We ran DFT (r2SCAN) on Mo2C8O2NCl2F2 (No. 38) and found that its ΔR between polarizations at 633 nm is 78 points. We ran r2SCAN+D4 on Y2Hg9Ge4F24 (No. 2) (wavelength: 633, thickness: 10) and found that its ΔR between polarizations at 633 nm is 70 points. When AlReO4 (No. 119) is calculated with DFT (r2SCAN), the ΔR between polarizations at 633 nm is 50 points, the mean imaginary relative permittivity ε″ due to interband transitions in the 800–2500 nm range is 13.3, the volume-normalized absorption cross-section of a small spherical particle in water, averaged over λ = 700–1350 nm is 18.2 μm² per μm³ and the volume-normalized absorption cross-section of a small spherical particle in water, averaged over λ = 400–700 nm is 18.7 μm² per μm³. We ran DFT (r2SCAN) on YTa2O6 (No. 26) (wavelength: 633, thickness: 10) and found that its ΔR between polarizations at 633 nm is 9 points, its volume-normalized absorption cross-section of a small spherical particle in water, averaged over λ = 400–700 nm is 5.5 μm² per μm³, its volume-normalized absorption cross-section of a small spherical particle in water, averaged over λ = 700–1350 nm is 22.3 μm² per μm³ and its mean imaginary relative permittivity ε″ due to interband transitions in the 800–2500 nm range is 7.0. We ran DFT (r2SCAN) on Rb6K6WO6 (No. 148) and found that its ΔR between polarizations at 633 nm is 5 points, its mean imaginary relative permittivity ε″ due to interband transitions in the 800–2500 nm range is 5.6, its volume-normalized absorption cross-section of a small spherical particle in water, averaged over λ = 700–1350 nm is 45.0 μm² per μm³ and its volume-normalized absorption cross-section of a small spherical particle in water, averaged over λ = 400–700 nm is 9.7 μm² per μm³. We ran DFT (r2SCAN) on LiMoO3 (No. 161) and found that its ΔR between polarizations at 633 nm is 45 points, its mean imaginary relative permittivity ε″ due to interband transitions in the 800–2500 nm range is 2.6, its volume-normalized absorption cross-section of a small spherical particle in water, averaged over λ = 700–1350 nm is 31.1 μm² per μm³ and its volume-normalized absorption cross-section of a small spherical particle in water, averaged over λ = 400–700 nm is 12.8 μm² per μm³. We ran DFT (r2SCAN) on Ca3LaO4 (No. 166) and found that its ΔR between polarizations at 633 nm is 25 points, its mean imaginary relative permittivity ε″ due to interband transitions in the 800–2500 nm range is 0.4, its volume-normalized absorption cross-section of a small spherical particle in water, averaged over λ = 700–1350 nm is 25.3 μm² per μm³ and its volume-normalized absorption cross-section of a small spherical particle in water, averaged over λ = 400–700 nm is 11.5 μm² per μm³. When ScTiN2 (No. 129) is calculated with r2SCAN+rVV10, the ΔR between polarizations at 633 nm is 23 points. When CaNd5P2S4 (No. 12) is calculated with DFT (r2SCAN), the ΔR between polarizations at 633 nm is 4 points, the mean imaginary relative permittivity ε″ due to interband transitions in the 800–2500 nm range is 6.2, the volume-normalized absorption cross-section of a small spherical particle in water, averaged over λ = 700–1350 nm is 32.5 μm² per μm³ and the volume-normalized absorption cross-section of a small spherical particle in water, averaged over λ = 400–700 nm is 10.3 μm² per μm³. We ran DFT (r2SCAN) on Ba3AgBi4O12 (No. 229) and found that its ΔR between polarizations at 633 nm is 0 points, its mean imaginary relative permittivity ε″ due to interband transitions in the 800–2500 nm range is 0.7, its volume-normalized absorption cross-section of a small spherical particle in water, averaged over λ = 700–1350 nm is 42.1 μm² per μm³ and its volume-normalized absorption cross-section of a small spherical particle in water, averaged over λ = 400–700 nm is 6.1 μm² per μm³. We ran r2SCAN+rVV10 on Ba2SnSbO6 (P4/mmm) and found that its ΔR between polarizations at 633 nm is 4 points, its mean imaginary relative permittivity ε″ due to interband transitions in the 800–2500 nm range is 5.0, its volume-normalized absorption cross-section of a small spherical particle in water, averaged over λ = 700–1350 nm is 13.8 μm² per μm³ and its volume-normalized absorption cross-section of a small spherical particle in water, averaged over λ = 400–700 nm is 12.9 μm² per μm³. We ran r2SCAN+rVV10 on Y2MnTe7 (No. 63) (wavelength: 633, thickness: 10) and found that its ΔR between polarizations at 633 nm is 45 points. We ran r2SCAN+rVV10 on Li3W2O7 (No. 36) (wavelength: 633, thickness: 10) and found that its ΔR between polarizations at 633 nm is 13 points. When KSrNi2H6 (Fm-3m) is calculated with DFT (r2SCAN), the ΔR between polarizations at 633 nm is 0 points, the mean imaginary relative permittivity ε″ due to interband transitions in the 800–2500 nm range is 12.1, the volume-normalized absorption cross-section of a small spherical particle in water, averaged over λ = 700–1350 nm is 9.5 μm² per μm³ and the volume-normalized absorption cross-section of a small spherical particle in water, averaged over λ = 400–700 nm is 41.0 μm² per μm³. We ran DFT (r2SCAN) on Ni4Al3Si5 (P-43m) and found that its ΔR between polarizations at 633 nm is 0 points, its mean imaginary relative permittivity ε″ due to interband transitions in the 800–2500 nm range is 11.6, its volume-normalized absorption cross-section of a small spherical particle in water, averaged over λ = 700–1350 nm is 14.1 μm² per μm³ and its volume-normalized absorption cross-section of a small spherical particle in water, averaged over λ = 400–700 nm is 11.1 μm² per μm³. When Li3Y13O10N6 (R-3m) is calculated with DFT (r2SCAN), the ΔR between polarizations at 633 nm is 71 points, the mean imaginary relative permittivity ε″ due to interband transitions in the 800–2500 nm range is 11.2, the volume-normalized absorption cross-section of a small spherical particle in water, averaged over λ = 700–1350 nm is 30.2 μm² per μm³ and the volume-normalized absorption cross-section of a small spherical particle in water, averaged over λ = 400–700 nm is 12.8 μm² per μm³. We ran r2SCAN+rVV10 on BaMn2Te6 (No. 139) and found that its ΔR between polarizations at 633 nm is 66 points.